Computed values

According to GGA-PBEsol, a 2D sheet of ordered Ga₀.₅Al₀.₅Te (-0.8% in-plane biaxial strain) (remark: doubtful) has a VBM depth below vacuum of 5.45 eV.
At the r²SCAN level, the (0 1 0) surface of GaAl₂P₃ in Imm2, no. 44 (17.5 Å thick) shows a VBM depth below vacuum of 5.80 eV.
At the r²SCAN level, the (112̄0) surface of PbCdSeTe in R3m, no. 160 (8.5 Å thick) shows a VBM depth below vacuum of 5.08 eV.
According to HSE06@PBE, the (0 1 0) surface of ordered In₀.₅Ga₀.₂₅Al₀.₂₅P in Cm, no. 8 (8.0 Å thick) has a VBM depth below vacuum of 5.92 eV.
At the GGA-PBE level, the (1 1 0) surface of ordered Rb₀.₅Na₀.₅Cl₀.₅I₀.₅ in P4mm, no. 99 (6.5 Å thick) shows a VBM depth below vacuum of 5.92 eV.
At the r²SCAN level, a sheet of Cu2WP2Cl2 (remark: doubtful) shows a VBM depth below vacuum of 4.63 eV.
At the HSE level, the (1 1 0) surface of VNbO₄ in I4₁md, no. 109 (9.4 Å thick) (remark: doubtful: this k-mesh is coarse for a metal) shows a VBM depth below vacuum of 6.98 eV.
At the r²SCAN level, the (1 1 0) surface of MoCoSi in F4̄3m, no. 216 (7.8 Å thick) shows a VBM depth below vacuum of 4.83 eV.